Computed values

tetragonal barium peroxide (space group I4/mmm) by DFT-PBE => density 5.52 g/cm³, energy above competing phases -153 meV/atom, cohesive energy 4.59 eV/atom [experiment: density = 5.43 g/cm³ (tetragonal)]